- amorphous In-Ga-Zn oxide (In:Ga:Zn = 1:3:2), O vacancy (charge +1; the missing O was bonded to 1 In, 1 Ga and 1 Zn; nearest metals Ga at 1.7 Å, Zn at 2.0 Å, In at 2.5 Å, Ga at 3.1 Å and In at 3.5 Å): DFT (r2SCAN) (remark: not checked against measurements; a learned potential made the glass; this form is never the stable one in HSE06) RMS field spread σB of the whole In, Ga and H EPR hyperfine pattern about its center of gravity 61.2 mT, standard deviation of the full EPR spectrum due to In, Ga and H hyperfine splittings excluding the largest-contributing nucleus 5.8 mT, spin delocalization (participation ratio, fraction of the ~170-atom cell) 0.043
- a-GaZnO (Ga:Zn = 1:1), O vacancy (charge +1; the missing O was bonded to 3 Ga; nearest metals Ga at 1.9 Å, Ga at 2.3 Å, Zn at 2.8 Å, Ga at 3.0 Å and Zn at 3.4 Å): DFT (r2SCAN) (remark: not checked against measurements; a learned potential made the glass; this form is never the stable one in HSE06) RMS field spread σB of the whole In, Ga and H EPR hyperfine pattern about its center of gravity 112.2 mT, standard deviation of the full EPR spectrum due to In, Ga and H hyperfine splittings excluding the largest-contributing nucleus 5.7 mT, spin delocalization (participation ratio, fraction of the ~160-atom cell) 0.026
- amorphous In-Zn oxide (In:Zn = 1:3), O vacancy (charge +1; the missing O was bonded to 1 In and 3 Zn; nearest metals Zn at 1.9 Å, Zn at 1.9 Å, Zn at 2.5 Å, In at 2.6 Å and In at 3.3 Å): HSE06 on r2SCAN geometries (remark: not checked against measurements; a learned potential made the glass; it may ionize in a larger cell; this form is never the stable one in HSE06) RMS field spread σB of the whole In, Ga and H EPR hyperfine pattern about its center of gravity 16.8 mT, standard deviation of the full EPR spectrum due to In, Ga and H hyperfine splittings excluding the largest-contributing nucleus 13.0 mT, spin delocalization (participation ratio, fraction of the ~150-atom cell) 0.078
- InGaZnO4 in a low-density amorphous state at 5.24 g/cm³, O vacancy holding one H (charge 0; as H on metal; the missing O was bonded to 1 In and 2 Zn; nearest metals Zn at 1.9 Å, In at 2.4 Å, Zn at 2.9 Å, Ga at 3.1 Å and Ga at 3.4 Å): HSE06 on r2SCAN geometries (remark: not checked against measurements; a learned potential made the glass; the structure isn't a minimum in HSE06; this form is never the stable one in HSE06) RMS field spread σB of the whole In, Ga and H EPR hyperfine pattern about its center of gravity 50.1 mT, standard deviation of the full EPR spectrum due to In, Ga and H hyperfine splittings excluding the largest-contributing nucleus 34.2 mT, spin delocalization (participation ratio, fraction of the ~170-atom cell) 0.038
- a-InGaO (In:Ga = 1:2), O vacancy (charge +1; the missing O was bonded to 1 In and 2 Ga; nearest metals In at 2.1 Å, Ga at 2.3 Å, Ga at 2.4 Å, In at 3.1 Å and Ga at 3.5 Å): HSE06 on r2SCAN geometries (remark: not checked against measurements; a learned potential made the glass; this form is never the stable one in HSE06) RMS field spread σB of the whole In, Ga and H EPR hyperfine pattern about its center of gravity 670.2 mT, standard deviation of the full EPR spectrum due to In, Ga and H hyperfine splittings excluding the largest-contributing nucleus 19.6 mT, spin delocalization (participation ratio, fraction of the ~180-atom cell) 0.020
- amorphous InGaZnO_x (In/Ga/Zn molar ratio 1/2/1), O vacancy (charge +1; the missing O was bonded to 1 In, 2 Ga and 1 Zn; nearest metals Ga at 1.8 Å, In at 1.9 Å, Ga at 2.5 Å, Zn at 2.6 Å and Ga at 3.8 Å): DFT (r2SCAN) (remark: not checked against measurements; a learned potential made the glass; this form is never the stable one in HSE06) RMS field spread σB of the whole In, Ga and H EPR hyperfine pattern about its center of gravity 118.3 mT, standard deviation of the full EPR spectrum due to In, Ga and H hyperfine splittings excluding the largest-contributing nucleus 62.0 mT, spin delocalization (participation ratio, fraction of the ~170-atom cell) 0.050
- amorphous InGaZnO_x (In/Ga/Zn molar ratio 4/1/1), O vacancy holding one H (charge 0; with one electron trapped on metals): HSE06 on r2SCAN geometries (remark: not checked against measurements; a learned potential made the glass; such forms are almost never the stable ones; most sites may ionize in a larger cell; some sites aren't minima in HSE06; some sites ionize in HSE06) rms width of the whole ESR spectrum from In, Ga and H hyperfine splittings (mean of 7 sites) 238.5 mT, lowest root-mean-square width of the overall ESR hyperfine envelope from In, Ga and H nuclei among 7 sites 82.7 mT, rms width of the whole ESR spectrum from In, Ga and H hyperfine splittings (largest of 7 sites) 502.1 mT, 1σ variation in the total rms hyperfine broadening of the ESR spectrum by In, Ga and H nuclei over 7 sites 152.7 mT
- amorphous InGaZnO_x (In/Ga/Zn molar ratio 2/1/2), O vacancy (charge +1; the missing O was bonded to 1 In and 3 Zn; nearest metals In at 2.2 Å, Zn at 2.2 Å, Zn at 2.3 Å, Zn at 2.5 Å and Zn at 3.7 Å): LAK on r2SCAN geometries (remark: not checked against measurements; a learned potential made the glass; it may ionize in a larger cell; this form is never the stable one in HSE06) RMS field spread σB of the whole In, Ga and H EPR hyperfine pattern about its center of gravity 492.8 mT, standard deviation of the full EPR spectrum due to In, Ga and H hyperfine splittings excluding the largest-contributing nucleus 20.5 mT, spin delocalization (participation ratio, fraction of the ~160-atom cell) 0.039
- amorphous InGaZnO_x (In/Ga/Zn molar ratio 5/1/6), O vacancy (charge +1; the missing O was bonded to 2 In and 2 Zn; nearest metals In at 1.7 Å, In at 2.1 Å, Zn at 2.4 Å, Zn at 2.7 Å and Zn at 2.9 Å): LAK on r2SCAN geometries (remark: not checked against measurements; a learned potential made the glass; it may ionize in a larger cell; this form is never the stable one in HSE06) RMS field spread σB of the whole In, Ga and H EPR hyperfine pattern about its center of gravity 342.4 mT, standard deviation of the full EPR spectrum due to In, Ga and H hyperfine splittings excluding the largest-contributing nucleus 67.1 mT, spin delocalization (participation ratio, fraction of the ~160-atom cell) 0.054
- amorphous InGaZnO_x (In/Ga/Zn molar ratio 3/1/1), O vacancy (charge +1; the missing O was bonded to 3 In; nearest metals In at 1.9 Å, In at 2.1 Å, In at 2.7 Å, Zn at 3.2 Å and In at 3.6 Å): LAK on r2SCAN geometries (remark: not checked against measurements; a learned potential made the glass; this form is never the stable one in HSE06) RMS field spread σB of the whole In, Ga and H EPR hyperfine pattern about its center of gravity 262.0 mT, standard deviation of the full EPR spectrum due to In, Ga and H hyperfine splittings excluding the largest-contributing nucleus 156.6 mT, spin delocalization (participation ratio, fraction of the ~170-atom cell) 0.053
- amorphous Ga2O3, O vacancy holding two H (charge +1; as one H on metal and a hydroxyl; the missing O was bonded to 3 Ga; nearest metals Ga at 1.9 Å, Ga at 1.9 Å, Ga at 2.5 Å, Ga at 3.3 Å and Ga at 3.5 Å): HSE06 on r2SCAN geometries (remark: not checked against measurements; a learned potential made the glass; this form is never the stable one in HSE06) RMS field spread σB of the whole In, Ga and H EPR hyperfine pattern about its center of gravity 159.5 mT, standard deviation of the full EPR spectrum due to In, Ga and H hyperfine splittings excluding the largest-contributing nucleus 8.0 mT, spin delocalization (participation ratio, fraction of the ~180-atom cell) 0.021
- amorphous InGaZnO_x (In/Ga/Zn molar ratio 1/1/2), O vacancy holding one H (charge 0; as H on metal; the missing O was bonded to 1 In and 3 Zn; nearest metals Zn at 1.7 Å, In at 1.9 Å, Zn at 2.1 Å, Zn at 2.6 Å and Zn at 3.5 Å): HSE06 on r2SCAN geometries (remark: not checked against measurements; a learned potential made the glass; it may ionize in a larger cell; this form is never the stable one in HSE06) RMS field spread σB of the whole In, Ga and H EPR hyperfine pattern about its center of gravity 663.7 mT, standard deviation of the full EPR spectrum due to In, Ga and H hyperfine splittings excluding the largest-contributing nucleus 18.1 mT, spin delocalization (participation ratio, fraction of the ~160-atom cell) 0.029
- a-GaZnO (Ga:Zn = 1:5), O vacancy (charge +1; the missing O was bonded to 1 Ga and 2 Zn; nearest metals Ga at 1.8 Å, Zn at 1.9 Å, Zn at 2.0 Å, Zn at 3.2 Å and Ga at 3.2 Å): LAK on r2SCAN geometries (remark: not checked against measurements; a learned potential made the glass; this form is never the stable one in HSE06) RMS field spread σB of the whole In, Ga and H EPR hyperfine pattern about its center of gravity 20.7 mT, standard deviation of the full EPR spectrum due to In, Ga and H hyperfine splittings excluding the largest-contributing nucleus 1.4 mT, spin delocalization (participation ratio, fraction of the ~150-atom cell) 0.082
- amorphous In-Ga-Zn oxide (In:Ga:Zn = 2:1:1), O vacancy holding one H (charge 0; as H on metal; the missing O was bonded to 3 In and 1 Zn; nearest metals Ga at 1.7 Å, In at 1.8 Å, In at 2.3 Å, Zn at 2.9 Å and In at 3.6 Å): LAK on r2SCAN geometries (remark: not checked against measurements; a learned potential made the glass; this form is never the stable one in HSE06) RMS field spread σB of the whole In, Ga and H EPR hyperfine pattern about its center of gravity 111.4 mT, standard deviation of the full EPR spectrum due to In, Ga and H hyperfine splittings excluding the largest-contributing nucleus 50.0 mT, spin delocalization (participation ratio, fraction of the ~170-atom cell) 0.039
- amorphous In-Zn oxide (In:Zn = 2:1), O vacancy (charge +1; the missing O was bonded to 4 In; nearest metals In at 2.0 Å, In at 2.3 Å, In at 2.4 Å, In at 2.8 Å and Zn at 3.7 Å): HSE06 on r2SCAN geometries (remark: not checked against measurements; a learned potential made the glass; the structure isn't a minimum in HSE06; it may ionize in a larger cell; this form is never the stable one in HSE06) RMS field spread σB of the whole In, Ga and H EPR hyperfine pattern about its center of gravity 428.4 mT, standard deviation of the full EPR spectrum due to In, Ga and H hyperfine splittings excluding the largest-contributing nucleus 17.3 mT, spin delocalization (participation ratio, fraction of the ~170-atom cell) 0.029
- a-InZnO (In:Zn = 1:2), interstitial H (charge 0; as H on metal; nearest metals Zn at 1.8 Å, Zn at 1.8 Å, Zn at 1.9 Å, Zn at 2.8 Å and In at 3.2 Å): DFT (r2SCAN) (remark: not checked against measurements; a learned potential made the glass; this form is never the stable one in HSE06) RMS field spread σB of the whole In, Ga and H EPR hyperfine pattern about its center of gravity 14.4 mT, standard deviation of the full EPR spectrum due to In, Ga and H hyperfine splittings excluding the largest-contributing nucleus 6.0 mT, spin delocalization (participation ratio, fraction of the ~160-atom cell) 0.061
- amorphous InGaZnO_x (In/Ga/Zn molar ratio 4/2/3), O vacancy holding one H (charge 0; as H on metal; the missing O was bonded to 2 In and 1 Zn; nearest metals In at 1.8 Å, Zn at 2.0 Å, In at 2.2 Å, In at 3.5 Å and Ga at 3.5 Å): LAK on r2SCAN geometries (remark: not checked against measurements; a learned potential made the glass; it may ionize in a larger cell; this form is never the stable one in HSE06) RMS field spread σB of the whole In, Ga and H EPR hyperfine pattern about its center of gravity 289.4 mT, standard deviation of the full EPR spectrum due to In, Ga and H hyperfine splittings excluding the largest-contributing nucleus 128.7 mT, spin delocalization (participation ratio, fraction of the ~170-atom cell) 0.052
- a-InZnO (In:Zn = 1:1), O vacancy (charge +1; the missing O was bonded to 1 In and 2 Zn; nearest metals Zn at 1.7 Å, Zn at 2.0 Å, In at 2.4 Å, In at 3.4 Å and Zn at 3.6 Å): DFT (r2SCAN) (remark: not checked against measurements; a learned potential made the glass; the structure isn't a minimum in HSE06; it may ionize in a larger cell; this form is never the stable one in HSE06) RMS field spread σB of the whole In, Ga and H EPR hyperfine pattern about its center of gravity 18.0 mT, standard deviation of the full EPR spectrum due to In, Ga and H hyperfine splittings excluding the largest-contributing nucleus 12.7 mT, spin delocalization (participation ratio, fraction of the ~160-atom cell) 0.054
- amorphous InGaZnO_x (In/Ga/Zn molar ratio 3/1/2), interstitial H (charge 0; as H on metal; nearest metals Zn at 1.7 Å, Zn at 1.9 Å, Zn at 2.7 Å, In at 3.0 Å and Zn at 3.1 Å): LAK on r2SCAN geometries (remark: not checked against measurements; a learned potential made the glass; the structure isn't a minimum in HSE06; this form is never the stable one in HSE06) RMS field spread σB of the whole In, Ga and H EPR hyperfine pattern about its center of gravity 16.7 mT, standard deviation of the full EPR spectrum due to In, Ga and H hyperfine splittings excluding the largest-contributing nucleus 7.5 mT, spin delocalization (participation ratio, fraction of the ~170-atom cell) 0.040
- amorphous InGaZnO_x (In/Ga/Zn molar ratio 1/1/4), O vacancy holding one H (charge 0; as H on metal; the missing O was bonded to 4 Zn; nearest metals Zn at 1.5 Å, Zn at 2.3 Å, Zn at 2.9 Å, Zn at 3.1 Å and Zn at 3.2 Å): HSE06 on r2SCAN geometries (remark: not checked against measurements; a learned potential made the glass; it may ionize in a larger cell; this form is never the stable one in HSE06) RMS field spread σB of the whole In, Ga and H EPR hyperfine pattern about its center of gravity 5.7 mT, standard deviation of the full EPR spectrum due to In, Ga and H hyperfine splittings excluding the largest-contributing nucleus 4.8 mT, spin delocalization (participation ratio, fraction of the ~160-atom cell) 0.043
- a-GaZnO (Ga:Zn = 5:1), O vacancy (charge +1; the missing O was bonded to 2 Ga and 2 Zn; nearest metals Ga at 1.8 Å, Zn at 2.0 Å, Zn at 2.2 Å, Ga at 2.3 Å and Ga at 3.2 Å): DFT (r2SCAN) (remark: not checked against measurements; a learned potential made the glass; this form is never the stable one in HSE06) RMS field spread σB of the whole In, Ga and H EPR hyperfine pattern about its center of gravity 102.4 mT, standard deviation of the full EPR spectrum due to In, Ga and H hyperfine splittings excluding the largest-contributing nucleus 6.1 mT, spin delocalization (participation ratio, fraction of the ~170-atom cell) 0.036
- a-InZnO (In:Zn = 1:5), interstitial H (charge 0; as H on metal; nearest metals Zn at 1.7 Å, Zn at 1.7 Å, Zn at 2.5 Å, Zn at 2.9 Å and Zn at 3.0 Å): DFT (r2SCAN) (remark: not checked against measurements; a learned potential made the glass; the structure isn't a minimum in HSE06; this form is never the stable one in HSE06) RMS field spread σB of the whole In, Ga and H EPR hyperfine pattern about its center of gravity 10.3 mT, standard deviation of the full EPR spectrum due to In, Ga and H hyperfine splittings excluding the largest-contributing nucleus 2.7 mT, spin delocalization (participation ratio, fraction of the ~150-atom cell) 0.069
- amorphous In-Ga-Zn oxide (In:Ga:Zn = 2:1:3), interstitial H (charge 0; as H on metal; nearest metals Zn at 1.6 Å, Zn at 1.7 Å, Zn at 1.9 Å, Zn at 3.2 Å and Zn at 3.2 Å): DFT (r2SCAN) (remark: not checked against measurements; a learned potential made the glass; the structure isn't a minimum in HSE06; this form is never the stable one in HSE06) RMS field spread σB of the whole In, Ga and H EPR hyperfine pattern about its center of gravity 12.2 mT, standard deviation of the full EPR spectrum due to In, Ga and H hyperfine splittings excluding the largest-contributing nucleus 9.1 mT, spin delocalization (participation ratio, fraction of the ~160-atom cell) 0.074
- a-InGaO (In:Ga = 1:1), O vacancy (charge +1; the missing O was bonded to 1 In and 2 Ga; nearest metals Ga at 1.7 Å, Ga at 1.7 Å, In at 2.6 Å, In at 3.6 Å and In at 3.9 Å): LAK on r2SCAN geometries (remark: not checked against measurements; a learned potential made the glass; this form is never the stable one in HSE06) RMS field spread σB of the whole In, Ga and H EPR hyperfine pattern about its center of gravity 61.5 mT, standard deviation of the full EPR spectrum due to In, Ga and H hyperfine splittings excluding the largest-contributing nucleus 27.7 mT, spin delocalization (participation ratio, fraction of the ~180-atom cell) 0.043